First-principles data

Calculations on AlInN$_{2}$ (P3m1, no. 156) with AM05 yield an energy of formation of -0.68 eV/atom. With BLYP, we obtain for AlLiC$_{2}$O$_{6}$ (R$\bar{3}$, no. 148) an energy of formation of -2.02 eV/atom. Calculations on Co$_{2}$Nb$_{3}$Si (Fd$\bar{3}$m, no. 227) with GGA-PBE yield an energy of formation of -0.38 eV/atom. Calculations on CdZnO2 (R3m) with LDA yield an energy of formation of -1.45 eV/atom. With SevenNet-0 (machine-learned potential), we obtain for NbBi$_{2}$Y$_{4}$SbO$_{14}$ (C2/m, no. 12) an energy of formation of -2.57 eV/atom. With PBE+U, we obtain for Co$_{3}$MoLi$_{2}$O$_{8}$ (Cc, no. 9) an energy of formation of -1.74 eV/atom. Calculations on Pb2GeSi5 (Cm) with SCAN (remark: doubtful: it includes the strain energy of another functional's geometry) yield an energy of formation of 0.29 eV/atom. Calculations on WP (P63mc) with GGA-PBEsol yield an energy of formation of 0.07 eV/atom.